DFT results

AlMo₅PtTi (Pmm2, No. 25), neutral point defect Mo(Pt), supercell of 32 atoms
functional: DFT-PBEsol
density of states within about 0.4 eV of the Fermi level: 0.897 states/eV per atom

Fe₄Ni₅Pd (Pmmm, No. 47)
functional: r²SCAN+rVV10
density of states within about 0.4 eV of the Fermi level: 0.662 states/eV per atom
spin polarisation near the Fermi level: -57.60 %
largest spin moment on one atom: 3.104 μB

AlGaLa (P6₃/mmc, No. 194)
functional: BEEF-vdW
density of states within about 0.4 eV of the Fermi level: 0.652 states/eV per atom

OSc₂Sn₂Ti₂ (I4/mmm, No. 139)
functional: BEEF-vdW
density of states within about 0.4 eV of the Fermi level: 0.877 states/eV per atom

Ag₂BeSnTe₄ (I4̄2m, No. 121), point defect Pb(Ag), site fraction 1/8
functional: DFT-r2SCAN
remark: doubtful: the average over energy may be far from the value at the Fermi level itself, and can even change the other way
density of states within about 0.4 eV of the Fermi level: 0.223 states/eV per atom

TiPt2S2Se4 (P-3m1)
functional: v2-sregTM
density of states within about 0.4 eV of the Fermi level: 0.320 states/eV per atom

mitrofanovite Pt₃Te₄
functional: HSE06+D3(BJ)
density of states within about 0.4 eV of the Fermi level: 0.259 states/eV per atom

Ga₁₁Ti₄Zn (P4mm, No. 99), point defect Hf(Ti) (site 2 of 4), 12.5% Hf doping
functional: DFT-PBEsol
density of states within about 0.4 eV of the Fermi level: 0.299 states/eV per atom

MoS₈TaV₂ (Imm2, No. 44)
functional: optPBE-vdW
remark: doubtful: the average over energy may be far from the value at the Fermi level itself, and can even change the other way
density of states within about 0.4 eV of the Fermi level: 0.472 states/eV per atom

Mn₂Ni₅Pt₃ (P4/mmm, No. 123), point defect Pd(Ni) (site 2 of 3), 20% Pd doping
functional: DFT-HSE06
density of states within about 0.4 eV of the Fermi level: 0.386 states/eV per atom
spin polarisation near the Fermi level: -39.56 %
net spin moment of the cell: 13.09 μB
largest spin moment on one atom: 4.085 μB

Au2CuIn (I-4m2), Hg substituting for In, 1 in 9
functional: BEEF-vdW
density of states within about 0.4 eV of the Fermi level: 0.289 states/eV per atom

SrRuIrSi2 (I-4m2), Mo substituting for Ru, 1 in 5
functional: DFT-r2SCAN
density of states within about 0.4 eV of the Fermi level: 0.405 states/eV per atom

BaSrCdHg3 (R3m)
functional: AM05
density of states within about 0.4 eV of the Fermi level: 0.682 states/eV per atom

AlCoRhZn (F4̄3m, No. 216)
functional: HSE12
density of states within about 0.4 eV of the Fermi level: 0.241 states/eV per atom

C₂GePTi₄ (P6̄m2, No. 187), neutral point defect Geᵢ, supercell of 32 atoms
functional: optB86b-vdW
density of states within about 0.4 eV of the Fermi level: 0.440 states/eV per atom

HfV3C4 (R-3m), neutral V vacancy (site 1 of 2), 32-atom cell
functional: r²SCAN+SOC
density of states within about 0.4 eV of the Fermi level: 0.404 states/eV per atom

Mo₃PdRh₅Zr₉ (P3̄1m, No. 162), pair in the middle configuration
functional: DFT-r2SCAN
density of states within about 0.4 eV of the Fermi level: 0.567 states/eV per atom
interaction energy of the pair (negative for attraction): -0.122 eV

Ca5Mg (P4/mmm), neutral O interstitial, 24-atom cell
functional: DFT-HSE06
density of states within about 0.4 eV of the Fermi level: 0.813 states/eV per atom

Zr2GaSb3 (P-4m2)
functional: rVV10
density of states within about 0.4 eV of the Fermi level: 0.419 states/eV per atom

BaO₆Ti₄ (P4/mmm, No. 123), point defect Mn(Ti) (4-fold site), site fraction 1/12
functional: DFT-HSE06
density of states within about 0.4 eV of the Fermi level: 0.145 states/eV per atom
spin polarisation near the Fermi level: -41.68 %
net spin moment of the cell: 0.691 μB
largest spin moment on one atom: 2.572 μB

Cu₂MgZn₄ (I4/mmm, No. 139), neutral point defect v(Cu), supercell of 28 atoms
functional: DFT-HSE06
density of states within about 0.4 eV of the Fermi level: 0.260 states/eV per atom

Al₅Cu (P4/mmm, No. 123), point defect Ga(Al) (site 1 of 3), site fraction 1/20
functional: DFT-r2SCAN
density of states within about 0.4 eV of the Fermi level: 0.323 states/eV per atom

Ag₂Al₄MoNb (Pmm2, No. 25)
functional: DFT-HSE06
density of states within about 0.4 eV of the Fermi level: 0.515 states/eV per atom

Au₁₄InZn (P4/mmm, No. 123), neutral point defect Bᵢ, supercell of 32 atoms
functional: DFT-PBEsol
density of states within about 0.4 eV of the Fermi level: 0.301 states/eV per atom